DFT results

Calculations on CaEu3Se4 (Cmmm) with r2SCAN+rVV10 yield a formation energy of -2.3 eV/atom. When Fe3Sn (D0_19, P63/mmc) is measured, the ordered moment is 2.27 μB (for Fe, 77 K). When Fe3Sn (P63/mmc) is measured, the saturation magnetisation is 1.48 T (300 K). With DFT (r2SCAN), we obtain for Fe3Sn (Pm-3m) a maximum local magnetic moment of 2.81 μ_B, a magnetization of 1.65 T, a magnitude of the spin polarisation of the Fermi-level density of states of 14 % and an energy by which FM order is favored over the best competing order of 152.1 meV per magnetic atom. With DFT (r2SCAN), we obtain for KNaHgTe₂ (I4̄m2, tetragonal) a magnetic moment of 0.0 μB per atom. Calculations on GdI₃ (R3̄, rhombohedral) with r2SCAN+rVV10 yield a calculated lowest direct bandgap of 2.57 eV. With hybrid DFT (HSE06), we obtain for BaPa₂O₆ (P3̄m1, trigonal) a calculated lowest direct bandgap of 5.03 eV and a calculated SOC-corrected band gap of 4.70 eV. Calculations on VRh2Al2 (P4mm) with DFT (PBE) yield a mean atomic volume of 14 Å^3/atom. With DFT (r2SCAN), we obtain for Na₂SnF₆ (P4₂/mnm, tetragonal) a calculated lowest direct bandgap of 6.20 eV. Calculations on SrCo₂P₂ (I4/mmm, tetragonal) with DFT (PBEsol) yield a formation energy of -0.9 eV/atom. With DFT (r2SCAN), we obtain for Y2Te3 (P42/nmc) a density of 5.87 g/cm^3, an energy relative to competing phases of 65 meV atom⁻¹ and an energy of cohesion of 4.64 eV/atom. With DFT (PBE), we obtain for MgFeTi₂O₆ (R3, rhombohedral) a magnetic moment of 0.4 μB per atom. Calculations on CoNiBe2 (Fm-3m) with PBEsol, Reuss's bound at 300 K yield a B_R (300 K, PBEsol) of 198 GPa. With hybrid DFT (HSE06), we obtain for CoMnPN₃ (Cc, monoclinic) a calculated lowest direct bandgap of 3.03 eV. Calculations on YIr₄B₄ (P4₂/nmc, tetragonal) with DFT (PBE) yield a density of 13.76 g/cm^3, an energy relative to competing phases of 54 meV atom⁻¹, an energy of cohesion of 7.01 eV/atom and a density of states at the Fermi level of 0.41 per eV per atom. Calculations on Pr2Pd6B (Fm-3m) with r2SCAN+rVV10 (remark: 4f moments left out) yield a magnetic moment of 0.0 μB per atom. With DFT (r2SCAN), we obtain for NaLuSi₂O₆ (C2/c, monoclinic) a density of 4.77 g/cm^3, an energy relative to competing phases of -3 meV atom⁻¹ and an energy of cohesion of 6.33 eV/atom. With DFT (r2SCAN), we obtain for CuMn₄Ti₃O₁₂ (P1, triclinic) a mean atomic volume of 10 Å^3/atom. Calculations on Na₃Tc₂PdAs₃ (P2₁/m, monoclinic) with DFT (r2SCAN) (remark: the magnetic order is undecided) yield an energy by which FM order is favored over the best competing order of 1 meV per magnetic atom. Calculations on NiSnSbAs (P1̄, triclinic) with DFT (r2SCAN) yield a density of 7.13 g/cm^3, an energy relative to competing phases of 25 meV atom⁻¹, an energy of cohesion of 3.48 eV/atom and a density of states at the Fermi level of 0.30 per eV per atom. With DFT (r2SCAN), we obtain for LiSbF₆ (R3̄, rhombohedral) a calculated lowest direct bandgap of 6.26 eV. With PET-OMat, Reuss's bound at 300 K (on a structure that the potential relaxed and DFT didn't), we obtain for BaCaAu₂Ge₂ (P3̄m1, trigonal) a MLIP-predicted bulk modulus (Reuss average) at 300 K of 46 GPa. With DFT (r2SCAN), we obtain for RuVAsO₆ (P4₂nm, tetragonal) a mean atomic volume of 10 Å^3/atom. Calculations on NdC₄SeI (Pm, monoclinic) (NM calculation) with r2SCAN+rVV10 yield a mean atomic volume of 21 Å^3/atom. Calculations on α-cristobalite AlPO₄ with r2SCAN+U yield a magnetic moment of 0.0 μB per atom. Calculations on LiNbO3-type ZnSnO3 (R3c) with DFT (r2SCAN) yield a density of 6.86 g/cm^3, an energy relative to competing phases of 32 meV atom⁻¹ and an energy of cohesion of 4.39 eV/atom. With DFT (r2SCAN), we obtain for BaGeTeO₆ (P312, trigonal) a mean atomic volume of 15 Å^3/atom. Calculations on Ba₂NiUO₆ (Fm3̄m, cubic) with r2SCAN+U yield a density of 7.61 g/cm^3 and an energy relative to competing phases of -11 meV atom⁻¹. Calculations on Sr₂CrNbO₆ (I4/m, tetragonal) with r2SCAN+rVV10 yield a formation energy of -3.2 eV/atom. With DFT (r2SCAN), we obtain for CsNiCl₃ (P6₃/mmc, hexagonal) a formation energy of -1.6 eV/atom. With DFT (r2SCAN), we obtain for GaVO₄ (C2/m, monoclinic) a modulus of rigidity (G) of 64 GPa and an elastic modulus (E) of 170 GPa. Calculations on Mn4Pt5 (I4/mmm) with DFT (PBE) yield a magnetic moment of 0.0 μB per atom. With DFT (PBE), we obtain for PtRuP₂S₂ (P2₁, monoclinic) a formation energy of -0.6 eV/atom. Calculations on rutile ReO₂ with DFT (PBE) yield a modulus of rigidity (G) of 131 GPa and an elastic modulus (E) of 343 GPa.